First-principles data

monoclinic Ba<sub>5</sub>Sr<sub>5</sub>Ca<sub>2</sub> (space group C2/m)
functional: r²SCAN
electrons per atom (filled shells, Ba 5p): 6.0
band centre from the Fermi level (filled shells, Ba 5p): -14.63 eV

triclinic C<sub>16</sub>H<sub>16</sub>N<sub>4</sub>OS (space group P-1)
functional: r2SCAN+rVV10
electrons per atom (filled shells, N 2p): 3.5
band centre from the valence band top (filled shells, N 2p): -5.01 eV
electrons per atom (filled shells, S 3p): 4.4
band centre from the valence band top (filled shells, S 3p): -1.19 eV

rhombohedral Ca<sub>2</sub>BN<sub>2</sub>Br (space group R-3m)
functional: r²SCAN
electron effective mass: 0.43 electron masses

triclinic MgV<sub>2</sub>O<sub>2</sub>F<sub>6</sub> (space group P1)
functional: r2SCAN+U
electrons per atom (filled shells, V 3d): 2.9
band centre from the valence band top (filled shells, V 3d): -3.68 eV
electrons per atom (filled shells, O 2p): 4.7
band centre from the valence band top (filled shells, O 2p): -3.77 eV
electrons per atom (filled shells, F 2p): 5.7
band centre from the valence band top (filled shells, F 2p): -4.46 eV

Mg3GeN (space group Pm-3m)
functional: r²SCAN
colour CIELAB (L*): 49
colour CIELAB (a*): 31
colour CIELAB (b*): -9
colour CIELAB (C*): 32

FePd5Ag2 (space group I4/mmm)
functional: r²SCAN
states at the Fermi level: 0.54 per eV per atom

RbCdRuBr6 (space group C2)
functional: r2SCAN+rVV10
other spins edge below the valence band top: 0.33 eV
other spins edge above the conduction band bottom: 1.03 eV

Y4GeAs2Se (space group P2/m)
functional: r²SCAN
mean interband ε2 from 800 to 2500 nm: 13